First-principles data

Mn2Fe [C2/c], (110) surface, ending in Mn over Mn and Fe
functional: r²SCAN
direction-averaged surface stress (tensile positive): 1.2 N/m

Zr2Nb2C3 [C2/m], (100) surface, ending in half a plane of C over Zr
functional: r²SCAN
direction-averaged surface stress (tensile positive): 0.3 N/m

CaMnSb2 [No. 129], (001) surface, terminated by a half-occupied layer of Sb, with Ca beneath
functional: r²SCAN+rVV10
direction-averaged surface stress (tensile positive): 0.9 N/m

PrRe4Si2 [Cmmm], (110) surface, ending in half a plane of Pr over Re
functional: r²SCAN
direction-averaged surface stress (tensile positive): 1.3 N/m

chalcopyrite AgInSe2, (102) surface, AgInSe2-terminated, with AgInSe2 beneath
functional: r²SCAN+rVV10
direction-averaged surface stress (tensile positive): 0.4 N/m

Gd2ZnO4 [C2/m], (311) surface, ending in half a plane of Gd2ZnO over half a plane of O, half a plane of O, half a plane of Gd2ZnO and Gd2ZnO
functional: r²SCAN
direction-averaged surface stress (tensile positive): 0.9 N/m

Ni2FeO4 [No. 227], (110) surface, terminated by a half-occupied layer of O, with a half-occupied layer of Ni, a half-occupied layer of O and NiFeO2 beneath
functional: r²SCAN
direction-averaged surface stress (tensile positive): 0.3 N/m

Ca3SiO [Imma], (011) surface, ending in half a plane of O over 2 Ca
functional: r²SCAN
direction-averaged surface stress (tensile positive): -0.6 N/m